DFT results

We ran DFT-HSE06 on the (110) face of marcasite-type ruthenium ditelluride (Te termination above Te and 2 Ru, from the bulk band edges) and found that its electron affinity χ is 4.0 eV.
We ran r2SCAN+rVV10 on the (0001) face of TlGdTe2 (thallium gadolinium telluride) (R-3m) (half a plane of Tl termination above Te, from the bulk band edges) and found that its electron affinity χ is 2.7 eV.
We ran r2SCAN+U on the (110) face of ZnNi9O10 (zinc nickel oxide) (P-1) (ZnNi4O5 termination above Ni5O5, from the bulk band edges) and found that its electron affinity χ is 2.0 eV.
When the (111) face of AgBiFe2O6(O2) (P1) (half a plane of O termination above O, from the bulk band edges) is calculated with DFT-r2SCAN, the electron affinity χ is 5.8 eV.
We ran r2SCAN+rVV10 on the (110) face of CsCuBr3 (cesium tribromocuprate(II)) (C2221) (Cs termination above Br, from the bulk band edges) and found that its electron affinity χ is 4.9 eV.
When the (010) face of ν-samarium orthoborate (O termination above O and SmB, from the bulk band edges) is calculated with DFT-HSE06 (remark: 4f levels left out), the electron affinity χ is 1.4 eV.
When the (001) face of CaZnFe(AsO4)2(O2) (P-1) (half a plane of CaO2 termination above As, from the bulk band edges) is calculated with r2SCAN+U, the electron affinity χ is 5.7 eV.
When the (011) face of SrIn2Se4 (strontium indium selenide) (Fddd) (4 Se termination above In, In and Sr, from the bulk band edges) is calculated with DFT-HSE06, the electron affinity χ is 4.0 eV.